Simulation summary

r²SCAN predicts that CuInSiS4 [I-4] has a bulk modulus of 47 GPa.